First-principles data

zircon-type HfSiO4, Hf vacancy defect neighboring a Ti substitutional on Hf by HSE06 -> net spin moment (charge 0) 0 μB, net spin moment (charge -2) 0 μB
HfZrO4 (Pc), Al on Hf's site next to C on O's site, an ordered alloy by HSE06 -> net spin moment (charge +3) 0 μB, net spin moment (charge 0) 1 μB, net spin moment (charge -3) 0 μB
β-Ga2O3 (#12), H at an interstitial site neighboring a C substitutional on O by HSE06 -> net spin moment (charge +3) 0 μB, net spin moment (charge +1) 0 μB, net spin moment (charge -1) 0 μB
wurtzite GaN (P63mc), Mn on Ga's site next to interstitial Ga by HSE06 (remark: Mn_Ga–Ga_i(+1) has rearranged away from the named sites) -> net spin moment (charge +1) 4 μB